Simulation summary

r²SCAN run on CoPt2Cu in R-3m finished: bulk modulus = 220 GPa
r²SCAN run on Ag3Ca2AsO6 in C2/m finished: bulk modulus = 106 GPa
r²SCAN run on Sr2PtCuN in P4/mmm finished: bulk modulus = 74 GPa
r²SCAN run on Mg6AgIn2 in C2/m finished: bulk modulus = 48 GPa